formula & space group & functional & remark & formation energy [eV per atom] \\
\hline
In2Ag3Au & Amm2, no. 38 & DFT (PBEsol) & - & -0.08 \\
Nb2KCsO6 & R3m, no. 160 & hybrid DFT (HSE06) & - & -2.51 \\
Zn2Au2LaMg & P-3m1, no. 164 & SCAN+rVV10 & - & -0.73 \\
ScTe & P4/nmm, no. 129 & DFT (PBEsol) & - & -1.19 \\
SnHf4S6Se4 & P3m1, no. 156 & HSE06+D3(BJ) & doubtful: it includes the strain energy of another functional's geometry & -1.49 \\
TaLaN2O & Fmm2, no. 42 & DFT (r2SCAN) & - & -2.21 \\
Zn2HgCdTe3Se & Cm, no. 8 & hybrid DFT (HSE06) & - & -0.55 \\
LaPtAl3 & I4mm & PET-OMAD-S (machine-learned potential) & - & -0.82 \\
Sn2ZrSe5Te & Cm & HSE06+D3(BJ) & doubtful: it includes the strain energy of another functional's geometry & -0.69 \\
CoAg5 & Cmmm & DFT (LDA) & not the ground state; doubtful: it includes the strain energy of another functional's geometry & 0.30 \\
YKSTe & R3m, no. 160 & RPA@r2SCAN & - & -1.93 \\
Mg2NaCsAsP & Imm2, no. 44 & SCAN+rVV10 & - & -0.74 \\
Sn2SrCs2Se2S2 & C2/m, no. 12 & DFT (LDA) & - & -1.17 \\
AlHf2C & R-3m, no. 166 & PET-OMAD-S (machine-learned potential) & - & -0.71 \\
CuAuSc2Ge2 & P3m1, no. 156 & DFT (r2SCAN) & - & -0.75 \\
In6ZrHf3Mg2 & I4mm, no. 107 & r2SCAN+D3(BJ)-ATM & - & -0.24 \\